DFT results

Crystal & Case & Theory & Remark & ¹⁷O quadrupolar coupling constant C_Q [MHz] \\
\hline
InGaZnO4 in a low-density amorphous state at 5.24 g/cm³ & O atom (bonded to 2 In and 2 Zn; 2.96 Å from the defect) at interstitial H (charge -1; as H on metal; nearest metals Zn at 1.6 Å, Zn at 1.7 Å, Ga at 2.7 Å, Zn at 3.1 Å and In at 3.1 Å) & HSE06 on r2SCAN geometries & such values missed their lab check; a learned potential made the glass; usually not the lowest form at this charge & -3.58 \\